DFT results

cubic LiSnSb (space group F-43m, no. 216) was studied in DFT-PBE, where its ρ_calc equals 5.57 g/cm³, its energy relative to the most stable decomposition products equals 72 meV per atom, its cohesive energy per atom equals 2.71 eV/atom and its electronic density of states at the Fermi level N(E_F) equals 0.06 per eV per atom.
trigonal CaMnCdP₂ (space group P3m1, no. 156) was studied in DFT (r2SCAN), where its ρ_calc equals 4.23 g/cm³ and its cohesive energy per atom equals 3.45 eV/atom.
K2SrBe2H8 (space group R-3m) was studied in r2SCAN+rVV10, where its ρ_calc equals 2.02 g/cm³, its energy relative to the most stable decomposition products equals 18 meV per atom and its cohesive energy per atom equals 2.77 eV/atom.
Within r2SCAN+rVV10, hexagonal La₂Th₃Al₃C (space group P6₃/mcm, no. 193) is found to have a ρ_calc of 7.48 g/cm³, an energy relative to the most stable decomposition products of 84 meV per atom, a cohesive energy per atom of 5.47 eV/atom and an electronic density of states at the Fermi level N(E_F) of 0.89 per eV per atom.
TlTaBr5Cl3 (space group P1) was studied in DFT (r2SCAN), where its ρ_calc equals 4.68 g/cm³, its energy relative to the most stable decomposition products equals 32 meV per atom and its cohesive energy per atom equals 3.10 eV/atom.
Zr₂CBr₂ MXene was studied in r2SCAN+rVV10, where its ρ_calc equals 5.87 g/cm³, its cohesive energy per atom equals 5.99 eV/atom and its electronic density of states at the Fermi level N(E_F) equals 0.23 per eV per atom.
Within DFT (r2SCAN), orthorhombic Mg₂CuCd₂P₃ (space group Imm2, no. 44) is found to have a ρ_calc of 4.37 g/cm³ and a cohesive energy per atom of 2.81 eV/atom.
BaHI (space group P4/nmm) was studied in DFT (r2SCAN), where its ρ_calc equals 5.01 g/cm³, its energy relative to the most stable decomposition products equals -45 meV per atom and its cohesive energy per atom equals 3.32 eV/atom. Experiment gives it a density of 4.8 g/cm³ (PbClF type, 298 K).
Within DFT (r2SCAN), LuSiB3O8 (space group P21/c) is found to have a ρ_calc of 4.99 g/cm³, an energy relative to the most stable decomposition products of 19 meV per atom and a cohesive energy per atom of 6.83 eV/atom.
Within DFT (r2SCAN), monoclinic Na₃Ti₂Si₂O₈(PO₄) (space group Cc, no. 9) is found to have a ρ_calc of 3.05 g/cm³, an energy relative to the most stable decomposition products of 27 meV per atom and a cohesive energy per atom of 5.82 eV/atom.
hexagonal NaAcS₂ (space group P6₃/mmc, no. 194) was studied in DFT (r2SCAN), where its ρ_calc equals 4.60 g/cm³ and its cohesive energy per atom equals 4.69 eV/atom.
orthorhombic dirubidium trisulfide (space group Cmc2₁, no. 36) was studied in r2SCAN+rVV10, where its ρ_calc equals 3.01 g/cm³, its energy relative to the most stable decomposition products equals -43 meV per atom and its cohesive energy per atom equals 3.15 eV/atom. Experimentally, it has a density of 2.68 g/cm³.
cubic Na₃Ir₄Ge₄ (space group I-43m, no. 217) was studied in DFT (r2SCAN), where its ρ_calc equals 8.79 g/cm³, its energy relative to the most stable decomposition products equals 40 meV per atom, its cohesive energy per atom equals 4.67 eV/atom and its electronic density of states at the Fermi level N(E_F) equals 0.49 per eV per atom.
Within r2SCAN+rVV10, orthorhombic CsNa₂As (space group Pmmn, no. 59) is found to have a ρ_calc of 3.18 g/cm³ and a cohesive energy per atom of 2.04 eV/atom.
trigonal KGeAs (space group P3m1, no. 156) was studied in r2SCAN+rVV10, where its ρ_calc equals 3.86 g/cm³, its energy relative to the most stable decomposition products equals 37 meV per atom and its cohesive energy per atom equals 3.07 eV/atom.
Within r2SCAN+rVV10, tetragonal CaY₂Se₄ (space group I-42d, no. 122) is found to have a ρ_calc of 5.34 g/cm³, an energy relative to the most stable decomposition products of 34 meV per atom and a cohesive energy per atom of 5.30 eV/atom. When CaY2Se4 (Yb3Se4 type) is measured, the density is 4.47 g/cm³ (X-ray).
rhombohedral RaHf₄S₈ (space group R3m, no. 160) was studied in DFT (r2SCAN), where its ρ_calc equals 5.54 g/cm³, its energy relative to the most stable decomposition products equals -8 meV per atom, its cohesive energy per atom equals 5.80 eV/atom and its electronic density of states at the Fermi level N(E_F) equals 0.34 per eV per atom.
Within DFT (r2SCAN), cubic SbTe (space group Fm-3m, no. 225) is found to have a ρ_calc of 6.62 g/cm³, an energy relative to the most stable decomposition products of 154 meV per atom, a cohesive energy per atom of 2.36 eV/atom and an electronic density of states at the Fermi level N(E_F) of 0.60 per eV per atom.
rhombohedral lithium selenoindate (space group R-3m, no. 166) was studied in DFT (r2SCAN), where its ρ_calc equals 5.35 g/cm³, its energy relative to the most stable decomposition products equals 65 meV per atom and its cohesive energy per atom equals 3.24 eV/atom. Measurements on LiInSe2 (orthorhombic, Pna21) find a density of 4.47 g/cm³.
Be2VO3F3 (space group P21) was studied in DFT (r2SCAN), where its ρ_calc equals 2.57 g/cm³, its energy relative to the most stable decomposition products equals 14 meV per atom and its cohesive energy per atom equals 5.63 eV/atom.
tetragonal Li₂OsP₂ (space group P4/mbm, no. 127) was studied in DFT-PBEsol, where its ρ_calc equals 6.48 g/cm³ and its electronic density of states at the Fermi level N(E_F) equals 0.30 per eV per atom.
Within DFT-PBEsol, NaPd2H (space group Fd-3m) is found to have a ρ_calc of 6.33 g/cm³ and an electronic density of states at the Fermi level N(E_F) of 0.41 per eV per atom.
Within DFT (r2SCAN), monoclinic KZn(SO₄)Cl (space group P2₁, no. 4) is found to have a ρ_calc of 2.77 g/cm³, an energy relative to the most stable decomposition products of -13 meV per atom and a cohesive energy per atom of 4.01 eV/atom.
hexagonal CaGeB (space group P-6m2, no. 187) was studied in DFT (r2SCAN), where its ρ_calc equals 4.13 g/cm³, its energy relative to the most stable decomposition products equals 269 meV per atom, its cohesive energy per atom equals 4.40 eV/atom and its electronic density of states at the Fermi level N(E_F) equals 0.28 per eV per atom.
cubic Pa₃Co₃Sb₄ (space group I-43d, no. 220) was studied in r2SCAN+rVV10, where its ρ_calc equals 11.27 g/cm³, its energy relative to the most stable decomposition products equals -192 meV per atom and its cohesive energy per atom equals 5.36 eV/atom.
Ba2NbMoO6 (space group Fm-3m) was studied in DFT (r2SCAN), where its ρ_calc equals 6.76 g/cm³.
Within DFT-PBE, monoclinic Ce₂OsIr₂Pd (space group C2/m, no. 12) is found to have a ρ_calc of 14.32 g/cm³, an energy relative to the most stable decomposition products of 99 meV per atom, a cohesive energy per atom of 6.48 eV/atom and an electronic density of states at the Fermi level N(E_F) of 1.88 per eV per atom.
trigonal Ta₂CSe₂ (space group P-3m1, no. 164) was studied in DFT (r2SCAN), where its ρ_calc equals 9.86 g/cm³, its energy relative to the most stable decomposition products equals -65 meV per atom, its cohesive energy per atom equals 6.62 eV/atom and its electronic density of states at the Fermi level N(E_F) equals 0.17 per eV per atom.
Ba2P2Se6 (space group P21/c) was studied in r2SCAN+rVV10, where its ρ_calc equals 4.70 g/cm³, its energy relative to the most stable decomposition products equals -72 meV per atom and its cohesive energy per atom equals 3.99 eV/atom.
Within DFT (r2SCAN), Y5RuGa (space group C2) is found to have a ρ_calc of 5.33 g/cm³, an energy relative to the most stable decomposition products of 43 meV per atom, a cohesive energy per atom of 4.61 eV/atom and an electronic density of states at the Fermi level N(E_F) of 0.91 per eV per atom.
Within DFT (LDA), rhombohedral La₂IrI (space group R-3m, no. 166) is found to have a ρ_calc of 8.28 g/cm³ and an electronic density of states at the Fermi level N(E_F) of 0.36 per eV per atom.
Within DFT (r2SCAN), Ba3Pd2 (space group R3m) is found to have a ρ_calc of 5.02 g/cm³, an energy relative to the most stable decomposition products of 39 meV per atom, a cohesive energy per atom of 3.33 eV/atom and an electronic density of states at the Fermi level N(E_F) of 0.40 per eV per atom.